Compound	Space group	Functional	Remark	Energy of formation [eV/atom]	expt.
Ga3Cu3S3Te2Se	P31m, No. 157	rev-vdW-DF2	doubtful: it includes the strain energy of another functional's geometry	-0.3	-
GaHg2AgSe4	I-42m, No. 121	PBEsol	-	-0.3	-
MoReSSe3	P3m1, No. 156	r²SCAN+D3(BJ)	-	-0.5	-
La4TeSe3At4	Cm	optB86b-vdW	doubtful: it includes the strain energy of another functional's geometry	-1.7	-
Mg2SnGeP4	I-4	rMS-RPBEl	-	-0.3	-
SeO2	Ima2, No. 46	r2SCAN	doubtful: it relaxed to a cell whose proportions differ from the given one's by over 8%	-0.7	SeO2 (P42/mbc): formation enthalpy -0.795 eV/atom (298 K)
BiLi2K	Pmmn, No. 59	r2SCAN	-	-0.6	-
Ga2Ag2Sr	I4/mmm, No. 139	HSE06	-	-0.3	-
Sr2AlBiO6	I4/m	HSE06	-	-2.3	-
Al2GaBSb4	Pmm2, No. 25	r²SCAN+rVV10	-	0.0	-
RbTlS2	P-6m2	PET-OMat-S (machine-learned potential)	-	-0.6	-
CdPtMg2Sr	I4mm, No. 107	r2SCAN	-	-0.5	-